First-principles data

Q: What does RPBE//rev-vdW-DF2 give for the reaction Rh(C2H4)2(Cp)* → Rh(cyclo[CCHCHCHCH])(C2H4)2* + H* on Si-terminated MnP-type RhSi(011) (axes b < a < c)?
A: The TS energy vs. gas-phase reactant is 1.02 eV.

Q: What does hybrid DFT (HSE06) give for an O vacancy holding one H (charge 0; as H on metal; the missing O was bonded to 2 In, 1 Ga and 1 Zn; nearest metals Zn at 1.6 Å, In at 2.1 Å, In at 2.7 Å, Ga at 3.2 Å and Zn at 3.5 Å) in underdense amorphous InGaZnO$_{4}$ of density 5.53 g/cm³ (remark: not checked against measurements; a learned potential made the glass)?
A: The E(q) − [E(q+1) + E(q−1)]/2 (positive means charge state q is never stable) is 1.22 eV.

Q: What does transition-state theory on optB88-vdW//r2SCAN+rVV10 give for the reaction O-H* + Ru(cymene)(chd) → O-Ru(chd)(cymene·H)* (Ru(cymene)(chd) = (1,3-cyclohexadiene)(p-cymene)ruthenium) at a full inhibitor layer of (dimethylamino)trimethylsilane (bound by SiMe3(NMe2) + H* → SiC3H9* + C2H7N; 2.8 per nm²), less one molecule per cell, on non-crystalline SiO$_{2}$ with 4.1 surface OH groups per square nanometer (1.45 nm² cell, gas at 10 Pa) (remark: not checked against measurements; one patch of a glass that a learned potential made; the product can fall back, so it assumes a further step that takes 1 s; the slab has a lower form; with estimated vibrations)?
A: The log10(net TOF / s⁻¹) at 150 °C, without competing reactions is -18.1, the log10(net TOF / s⁻¹) at 250 °C, without competing reactions is -17.8 and the log10(net TOF / s⁻¹) at 350 °C, without competing reactions is -17.5.

Task: estimate the r2SCAN-D4/SMD//B3LYP-D4 with no outer waters result for the aqueous complexation reaction [Au(H$_{2}$O)$_{4}$]3+ + C$_{6}$H$_{5}$N$_{3}$ = [Au(C$_{6}$H$_{5}$N$_{3}$)(H$_{2}$O)$_{3}$]3+ + H$_{2}$O (ligand, in any protonation state: benzotriazole) (remark: the same calculation in ωB97M-V/SMD missed its lab check; the method's mean absolute error on like measurements is 8.8 log units).
Answer: log₁₀ K$_{bind}$ (25 °C) 13.0

Task: estimate the r2SCAN with semicore states result for a Ga atom (bonded to 4 O at 1.82 to 1.89 Å) (the 2nd highest in coupling of 3 such) in amorphous multicomponent oxide with In, Ga and Zn cations in a mole ratio of 1:3:2 (defect-free, quenched sample 1) (remark: such values missed their lab check; a learned potential made the glass).
Answer: C_Q (e²qQ/h) of ⁷¹Ga 21.3 MHz

Task: estimate the rev-vdW-DF2 result for the reaction WF6* + SiCl3* → WF5* + SiCl3F* on Si-terminated tetragonal WSi2(112) (remark: this method puts whole depositions too far uphill).
Answer: reaction energy at infinite separation of the adsorbed species 0.01 eV

Task: estimate the DFT (r2SCAN) result for a Ga atom (bonded to 5 O at 1.88 to 2.04 Å) (the lower in coupling of 2 such) in amorphous In-Ga oxide (In:Ga = 1:1) (defect-free, quenched sample 3) (remark: such values missed their lab check; a learned potential made the glass).
Answer: C_Q (e²qQ/h) of ⁷¹Ga 13.4 MHz and asymmetry parameter η of the electric field gradient tensor 0.87

Task: estimate the r2SCAN+rVV10 result for the reaction Ga-O + H2O → Ga-OH + H-O of one molecule with one Ga-O bond in non-crystalline Ga$_{2}$O$_{3}$ (at one 1.82 Å bond picked as typical, with the attacked Ga bonded to 4 O, and the leaving O to 3 Ga at angles of 119° and 133° to the bond, at the transition state) (remark: a learned potential made the glass; other bonds change too; the attacked bond doesn't fully break).
Answer: net charge on the attacked Ga by Bader partitioning 1.97 e, partial charge (Bader) on the leaving O -1.33 e, AIM charge on the oxygen atom from the reactant molecule -1.32 e and Bader charge q(H) of the transferred atom 0.62 e

Task: estimate the r2SCAN+rVV10 result for Pca2₁ Hf$_{0.5}$Zr$_{0.5}$O$_{2}$ with 6.25% Sc on cation sites, compensated by vacancies on 1.56% of O sites ((111) film at -3% biaxial strain, one quasi-random Hf15Zr15Sc2O63 cell).
Answer: Sc effective coordination number 6.3, mean bond length around Sc 2.114 angstrom, Hf effective coordination number 6.7, mean bond length around Hf 2.107 angstrom, Zr effective coordination number 6.7 and mean bond length around Zr 2.120 angstrom

Q: What does HSE06-D3(BJ)//r2SCAN+rVV10 give for the reaction In (adatom) + Sb (top layer) → In (top layer) + Sb (adatom) (incorporation of an adatom) on clean Si(001)-2×1, with its top layer of Sb (2.36 nm² cell) (remark: its k-points omit Γ, so the gap may be too wide)?
A: The calculated gap of the thin slab with its surface states (with In in the top layer, and the Sb atom that it displaced as an adatom nearby) is 1.09 eV, the highest occupied level of the slab (with In in the top layer, and the Sb atom that it displaced as an adatom nearby, relative to vacuum) is -5.29 eV and the lowest unoccupied level of the slab (with In in the top layer, and the Sb atom that it displaced as an adatom nearby, relative to vacuum) is -4.20 eV.

Task: estimate the LAK ΔSCF on r2SCAN geometries result for the nearest metal to an H on metal at interstitial H (charge -1) in amorphous Ga-Zn oxide (Ga:Zn = 1:5) (remark: not checked against measurements; a learned potential made the glass; without the cell's charged background, about 0.2 eV higher per unit of positive charge; some sites include a lasting rearrangement of the glass; most sites probably have a lower form).
Answer: mean shift in Zn 2p core-electron binding energy (ΔCEBE) across 7 sites where the atom is zinc, measured from that element's average in the defect-free film 0.20 eV, lower end of the range of Zn 2p binding-energy shifts ΔE$_{b}$ at 7 Zn sites (zero at the Zn mean of the film without defects) -0.12 eV and highest Zn 2p core-level shift among 7 Zn sites, relative to the mean Zn 2p binding energy of the defect-free film 0.49 eV

Q: What does harmonic transition-state theory on RPBE//rev-vdW-DF2 give for the dissociation of adsorbed MoOBr$_{2}$ into adsorbed MoOBr and Br on Mo(110)?
A: The log₁₀ of the forward rate constant k$_{f}$ (s⁻¹) at 200 °C is 11.3, the log₁₀ of the forward rate constant k$_{f}$ (s⁻¹) at 300 °C is 11.4, the log₁₀ of the forward rate constant k$_{f}$ (s⁻¹) at 400 °C is 11.5 and the 300 °C reverse rate constant per site at unit coverages, log10(k/s⁻¹) is 4.3.

Q: What does scalar-relativistic r2SCAN give for a pair of neutral Na and Os atoms in vacuum (lowest electronic state found, relative to the separate atoms) (remark: not checked against measurements; lacks spin-orbit coupling, which matters here)?
A: The potential energy of interaction with the atoms 1.5 Å apart is 11.00 eV, the potential energy of interaction with the atoms 1.6 Å apart is 7.516 eV, the potential energy of interaction with the atoms 1.8 Å apart is 2.836 eV, the potential energy of interaction with the atoms 2 Å apart is 0.501 eV, the potential energy of interaction with the atoms 2.2 Å apart is -0.678 eV and the potential energy of interaction with the atoms 2.4 Å apart is -1.227 eV.

Task: estimate the PBEsol on r2SCAN+rVV10 geometries result for a slab model of the orthorhombic Pbcn ZrO$_{2}$ (101) surface (free-standing, 8 cation layers) (indexed on a 5.0 × 5.6 × 5.2 Å cell, with 3 H2O taken up on each face per 41 Å² cell) (remark: not checked against measurements).
Answer: bulk energy of the parent phase with respect to monoclinic P21/c bulk 159.5 meV per cation

Q: What does HISS give for nitrogen substituting for oxygen in amorphous indium gallium oxide with In:Ga = 2:1 (at an O site originally bonded to Ga at 1.92 Å, Ga at 1.94 Å, In at 2.06 Å, Fermi level at the conduction band minimum, against ½N2 and ½O2) (remark: a learned potential made the glass; not checked against measurements, and a related check on crystals missed; a single hole may be bound too weakly; one site in one model)?
A: The formation energy at charge 0 is 4.27 eV.

Task: estimate the PBEsol on HSE06 geometries result for Al$_{Hf}$ in HfZrO$_{4}$ (Pc) (polar orthorhombic phase, Hf and Zr in alternate (001) planes, charge +1, spin 1, about C1 symmetry, nucleus: O with 1 Al at 1.94 Å, 1 Zr at 2.41 Å and 1 Hf at 2.57 Å, with the most spin) (remark: a lower, rearranged state exists).
Answer: isotropic ¹⁷O HFCC -14.9 MHz, electron–nuclear dipolar coupling constant T for ¹⁷O (A∥ = A$_{iso}$ + 2T) -46.7 MHz, electric quadrupole interaction constant eQV_zz/h of O-17 -9.12 MHz and Voronoi spin population of the atom 0.709 electrons

Task: estimate the DFT (r2SCAN) result for cleavage along the (01$\bar{1}$2) plane of Al$_{2}$O$_{3}$ (R$\bar{3}$c) (corundum-type structure, cut between atomic planes 1.35 Å apart, with O outermost on both sides).
Answer: normal traction T$_{n}$ at rigid opening δ = 0.15 Å 29.7 GPa, normal traction T$_{n}$ at rigid opening δ = 0.3 Å 41.2 GPa, normal traction T$_{n}$ at rigid opening δ = 0.41 Å 43.1 GPa, normal traction T$_{n}$ at rigid opening δ = 0.45 Å 42.9 GPa, normal traction T$_{n}$ at rigid opening δ = 0.6 Å 39.8 GPa and normal traction T$_{n}$ at rigid opening δ = 0.8 Å 32.8 GPa

Q: What does ωB97M-V//ωB97X-D3(BJ) give for the gas-phase dissociative electron attachment e⁻ + AuMe2 → AuMe + CH3⁻ (remark: not checked against measurements)?
A: The thermochemical threshold at 0 K is 1.03 eV.

Q: What does LC-ωPBE-D3(BJ)/SMD//B3LYP-D4 give for the aqueous cleavage of the Y-O bond of Y(OH)F(H2O)-OY(OH)2(H2O) (a cluster model of Y2O3) by F⁻ (3 further explicit waters, etchant at 1 mol/L, a path on which the metal first binds the new group) (remark: this method missed its lab check; the metal has fewer neighbors than in many solids, so may react far more easily than its film; the metal may hold too few waters; ωB97M-V's barriers on metals are below measured ones; forms with a further bridge, which can be much lower, were left out)?
A: The maximum Gibbs energy rise from the reactants or any minimum to a later transition state at 25 °C is 40.8 kJ/mol and the lg(k/s⁻¹) per bond from Eyring theory at 25 °C and c(etchant) = 1 mol/L is 5.6.

Q: What does rev-vdW-DF2 give for P on the S sublattice in 2D Janus WSSe (2H, free-standing monolayer) (remark: not checked against measurements)?
A: The formation energy when neutral (from black P and α-S) is 1.95 eV.

Task: estimate the DD-PBE0 on HSE06 geometries result for the (Pt$_{Si}$ + O$_{i}$) complex in c-Si (charge -1, spin 1/2, about Cs symmetry, nucleus: Si with 4 Si at 2.33 to 2.37 Å, 3.99 Å from the atom with the most spin, mean of 2 alike) (remark: sensitive to the k-mesh).
Answer: Voronoi spin population of the atom 0.021 electrons

Task: estimate the r2SCAN+rVV10 with HSE06 band edges result for Ge$_{P}$ in In$_{4}$AsP$_{3}$ (P$\bar{4}$3m) (an ordered alloy, in the growth that favours it most, with chemical potentials relative to the elements of 0 eV for Ge and -0.7 eV for P) (remark: not checked against measurements).
Answer: defect formation energy at the valence band maximum (q = -1) 1.34 eV and formation energy (E$_{F}$ = E$_{g}$/2) 0.77 eV

Q: What does rev-vdW-DF2 give for SiI$_{2}$CH$_{3}$* dissociation to SiICH$_{3}$* + I* on Si-terminated PtSi(011) (cell axes ordered b < a < c) (remark: not checked against measurements)?
A: The reaction energy at infinite separation of the adsorbed species is -0.36 eV.

Q: What does ωB97M-V/SMD//B3LYP-D4 with 12 explicit outer waters give for the water-solvated [SbCl(OH)$_{2}$] complex (trigonal pyramidal, singlet)?
A: The total IAO charge of the explicit outer hydration shell is -0.03 e.